Computed values

[rev-vdW-DF2] crystalline In(acac)3, molecular crystal, space group P21/c, Z = 4 in the primitive cell, hypothetical structure based on the Cr analogue (remark: this method missed its lab check on differences between like compounds; melting and decomposition are ignored; this method overstates metal-organics' vapor pressures, on average over tenfold; a very soft mode may overstate the entropy and pressure; this functional's sublimation energies depend on the pseudopotentials): log10 VP (Pa, 75 °C) = 0.1, log10 VP (Pa, 125 °C) = 2.6, log10 VP (Pa, 175 °C) = 4.6
[PBE0-D4//rev-vdW-DF2] solid Pt(C8H5F3NO)2 (C8H5F3NO has SMILES [O-]C(=Cc1ccccn1)C(F)(F)F), molecular crystal, space group P-1, 2 formula units per primitive cell (remark: the same calculation in rev-vdW-DF2 missed its lab check on differences between like compounds; melting and decomposition are ignored; this method overstates metal-organics' vapor pressures, on average over tenfold): log10 VP (Pa, 25 °C) = -6.1, log10 VP (Pa, 150 °C) = 0.9, log10 VP (Pa, 200 °C) = 2.7, log10 VP (Pa, 250 °C) = 4.1, sublimation temperature at 1 Torr vapor pressure = 456 K
[r2SCAN+rVV10//rev-vdW-DF2] solid Cu(C8H23Si3)(C11H20N2) (C8H23Si3 has SMILES CC[Si-]([Si](C)(C)C)[Si](C)(C)C, C11H20N2 has SMILES CC(C)(C)n1[c-][n+](C(C)(C)C)cc1), molecular crystal, space group P-1, 2 formula units per primitive cell (remark: the same calculation in rev-vdW-DF2 missed its lab check on differences between like compounds; melting and decomposition are ignored): log10 VP (Pa, 25 °C) = -6.6, log10 VP (Pa, 125 °C) = -0.1, log10 VP (Pa, 175 °C) = 2.0, log10 VP (Pa, 225 °C) = 3.7, sublimation temperature at 1 Torr vapor pressure = 451 K
[r2SCAN-D4//rev-vdW-DF2] solid Ti(C15H39N4Si3)(NHtBu) (C15H39N4Si3 has SMILES C[Si](C)(C)[N-]CCN(CC[N-][Si](C)(C)C)CC[N-][Si](C)(C)C), molecular crystal, space group Cc, 2 formula units per primitive cell, hypothetical packing copied from the Zr analogue, an ordered model of a disordered crystal (remark: the same calculation in rev-vdW-DF2 missed its lab check on differences between like compounds; melting and decomposition are ignored; this method overstates metal-organics' vapor pressures, on average over tenfold): log10 VP (Pa, 25 °C) = -3.0, log10 VP (Pa, 150 °C) = 3.0, log10 VP (Pa, 200 °C) = 4.5, log10 VP (Pa, 250 °C) = 5.7, sublimation temperature at 1 Torr vapor pressure = 399 K
[rev-vdW-DF2] solid C8H18Ge2 (SMILES [CH3][Ge]([CH3])([CH3])[C]#[C][Ge]([CH3])([CH3])[CH3]), molecular crystal, space group P21/c, 2 formula units per primitive cell, hypothetical packing copied from the Si analogue (remark: this method missed its lab check on differences between like compounds; melting and decomposition are ignored; a very soft mode may overstate the entropy and pressure; this functional's sublimation energies depend on the pseudopotentials): log10 VP (Pa, 0 °C) = 1.7
[rev-vdW-DF2] solid Ag2(C10H19N2)2 (C10H19N2 has SMILES CC(C)(C)N=C1CCC(C)(C)[N-]1), P21/c molecular crystal with 2 formula units in the primitive unit cell (remark: this method missed its lab check on differences between like compounds; melting and decomposition are ignored; this method overstates metal-organics' vapor pressures, on average over tenfold; a very soft mode may overstate the entropy and pressure; this functional's sublimation energies depend on the pseudopotentials): log10 VP (Pa, 25 °C) = -9.7, log10 VP (Pa, 200 °C) = 0.4, log10 VP (Pa, 250 °C) = 2.0, log10 VP (Pa, 300 °C) = 3.4, sublimation temperature at 1 Torr vapor pressure = 526 K
[r2SCAN+rVV10//rev-vdW-DF2] solid Re(C7H11)(CO)3 (C7H11 has SMILES C=C(C)[CH-]C(=C)C), molecular crystal, space group P21/m, Z = 2 in the primitive cell, hypothetical structure based on the Mn analogue (remark: the same calculation in rev-vdW-DF2 missed its lab check on differences between like compounds; melting and decomposition are ignored): log10 VP (Pa, 25 °C) = -1.6, log10 VP (Pa, 75 °C) = 0.9, log10 VP (Pa, 125 °C) = 2.7, sublimation temperature at 1 Torr vapor pressure = 381 K
[PBE0-D4//rev-vdW-DF2] solid Sn(PMe3)2Cl4, molecular crystal, space group P21/c, 2 formula units per primitive cell (remark: the same calculation in rev-vdW-DF2 missed its lab check on differences between like compounds; melting and decomposition are ignored; this method overstates metal-organics' vapor pressures, on average over tenfold; a very soft mode may overstate the entropy and pressure): log10 VP (Pa, 200 °C) = 1.8
[PBE0-D4//rev-vdW-DF2] solid Cu3(C9H24N3Si2)2(hmds) (C9H24N3Si2 has SMILES CN(C)C(=N[Si](C)(C)C)[N-][Si](C)(C)C), molecular crystal, space group C2/c, 2 formula units per primitive cell (remark: the same calculation in rev-vdW-DF2 missed its lab check on differences between like compounds; melting and decomposition are ignored; this method overstates metal-organics' vapor pressures, on average over tenfold): log10 VP (Pa, 25 °C) = -6.5, log10 VP (Pa, 200 °C) = 2.9, log10 VP (Pa, 250 °C) = 4.4, log10 VP (Pa, 300 °C) = 5.7, sublimation temperature at 1 Torr vapor pressure = 450 K
[PBE0-D4//rev-vdW-DF2] solid Pb2(hmds)2(OiPr)2, molecular solid, space group: P-1, formula units per primitive cell: 1 (remark: the same calculation in rev-vdW-DF2 missed its lab check on differences between like compounds; melting and decomposition are ignored; this method overstates metal-organics' vapor pressures, on average over tenfold): log10 VP (Pa, 25 °C) = -5.5, log10 VP (Pa, 150 °C) = 1.5, log10 VP (Pa, 200 °C) = 3.3, log10 VP (Pa, 250 °C) = 4.7, sublimation temperature at 1 Torr vapor pressure = 439 K
[r2SCAN+rVV10//rev-vdW-DF2] solid Lu(C2H12B2N)3(thf) (C2H12B2N has SMILES [BH3-][N+]([BH3-])(C)C), P21/c molecular crystal with 4 formula units in the primitive unit cell (remark: the same calculation in rev-vdW-DF2 missed its lab check on differences between like compounds; melting and decomposition are ignored): log10 VP (Pa, 25 °C) = -8.6, log10 VP (Pa, 200 °C) = 1.1, log10 VP (Pa, 250 °C) = 2.7, log10 VP (Pa, 300 °C) = 4.0, sublimation temperature at 1 Torr vapor pressure = 504 K
[r2SCAN+rVV10//rev-vdW-DF2] solid Gd(C5HMe4)3 (C5HMe4 has SMILES Cc1c(C)c(C)[cH-]c1C), molecular crystal, space group R-3, 2 formula units per primitive cell, hypothetical packing copied from the Y analogue (remark: the same calculation in rev-vdW-DF2 missed its lab check on differences between like compounds; melting and decomposition are ignored): log10 VP (Pa, 25 °C) = -9.9, log10 VP (Pa, 200 °C) = 0.1, log10 VP (Pa, 250 °C) = 1.7, log10 VP (Pa, 300 °C) = 3.0, sublimation temperature at 1 Torr vapor pressure = 538 K